{"compound": "amorphous 4:1:1 indium-gallium-zinc oxide", "system": "Zn atom (bonded to 4 O at 1.91 to 2.10 Å), non-defective cell, melt-quench realization 6", "method": "LAK on r²SCAN geometries", "remark": "such values missed their lab check; a learned potential made the glass; the sign means little, as η is near 1", "⁶⁷Zn quadrupolar coupling constant C_Q [MHz]": 24.3}
{"compound": "the aqueous reaction Br2 + Zn(OH)(SH)(H2O)2 → SHBr + ZnBr(OH)(H2O)2", "system": "undissociated molecules at 1 mol/L in pure water, no explicit solvent", "method": "r²SCAN-D4/SMD//B3LYP-D4", "remark": "checked against only a few measurements", "ΔG_rxn at 25 °C [kJ mol⁻¹]": -97.4}
{"compound": "B diffusion in Ir toward the stepped (211) surface", "system": "areal density 1.4 B atoms/nm², from the strongest binding site no more than 2.15 Å below the surface to the strongest one on it", "method": "rev-vdW-DF2", "remark": "not checked against measurements; the saddle leads to a state with a displaced host atom", "overall ΔE‡ (no ZPE correction) [eV]": 0.63, "barrier zero-point correction ΔZPE [eV]": -0.03, "rate prefactor ν at 300 °C [s⁻¹]": 8.1e+12}
{"compound": "Hf/Zn(0001) (single adatom)", "method": "transition-state theory on r²SCAN+rVV10", "remark": "this method missed its lab check on barriers", "rate constant k_hop(25 °C) per path, easiest direction [s⁻¹]": 0.019, "rate constant k_hop(100 °C) per path, easiest direction [s⁻¹]": 15, "rate constant k_hop(250 °C) per path, easiest direction [s⁻¹]": 27000, "rate constant k_hop(400 °C) per path, easiest direction [s⁻¹]": 1.8e+06}